Calculated properties

Zr4InO2Se in P-6m2
functional: SevenNet-0 (machine-learned potential)
lowest optical phonon at the zone centre (negative if imaginary): 67.01 cm⁻¹